AlGaSb2 [R3m], (11-20) face, 4.3 Å thick film by PBEsol => IP 4.99 eV
Ta2O5 [Pmmn], (010) face, 13.1 Å thick film by revPBE (remark: doubtful: it includes the strain energy of another functional's geometry) => γ_surf 0.51 J/m²
Si2SnGe [P31m] by PBE0 => theoretical band gap 1.48 eV
Pb5S3SeTe [R3m], Al-for-Pb substitution (site 1 of 5), 1 in every 20 substituted by r2SCAN => theoretical largest spacing between adjacent energy levels near the Fermi level 0.460 eV, theoretical highest occupied to lowest unoccupied eigenvalue gap 0.000 eV
Zr2Hf3S9Se [Cm] by rVV10 => directionally averaged hole effective mass (harmonic mean) 0.715 m₀
Pt2GeSi, (001) film, about 11 Å thick (on the ordered crystal's own axes) by HSEsol (remark: doubtful: this k-mesh is coarse for a metal) => WF 4.87 eV
ε-SnAg3, (100) face, 4.8 Å thick film by PBE+D3 (remark: doubtful: it includes the strain energy of another functional's geometry) => γ_surf 1.05 J/m²
HfSiS [P4/nmm] by r2SCAN (remark: doubtful: the gap is so narrow that the bands may be crossed or inverted) => theoretical direct band gap 0.369 eV
alpha-quartz SiO2 [P3221], neutral O interstitial, 27-atom cell, O-rich by LDA => energy of formation 1.83 eV
CsCl-type CsBr [Pm-3m], (110) surface, 15.0 Å film by r2SCAN+D3(BJ) => CBM depth below vacuum 0.68 eV
ZnBe3S2Se2 [R3m], (11-20) face, 7.2 Å thick film by WC (remark: doubtful: it includes the strain energy of another functional's geometry) => γ_surf 0.54 J/m²
CsCrF4 [P-62m] by HSE03 => theoretical band gap 4.07 eV